Within PET-OMat-S (machine-learned potential), Ga5PAs2Sb2 (R3m) is found to have a heat of formation of -0.2 eV atom⁻¹.
Within GGA-PBEsol, Sn2Ge2S5Se3 (#8) is found to have a heat of formation of -0.3 eV atom⁻¹.
Within PBE+D3, In2AlGaS6 (R3) is found to have a heat of formation of -0.8 eV atom⁻¹.
In2GaAlO6 (#8) was studied in MACE-MPA-0 (machine-learned potential), where its heat of formation equals -2.1 eV atom⁻¹.
CrMoN2 (P63/mmc) was studied in PET-OMat-S (machine-learned potential), where its heat of formation equals -0.5 eV atom⁻¹.
In5Al2GaTe8 (#5) was studied in PET-OMat-S (machine-learned potential), where its heat of formation equals -0.3 eV atom⁻¹.
NiCuAl (#44) was studied in DFT-LDA (remark: doubtful: it includes the strain energy of another functional's geometry), where its heat of formation equals -0.3 eV atom⁻¹.
Within WC, TiW2TaSi4 (#25) (remark: doubtful: it includes the strain energy of another functional's geometry) is found to have a heat of formation of -0.3 eV atom⁻¹.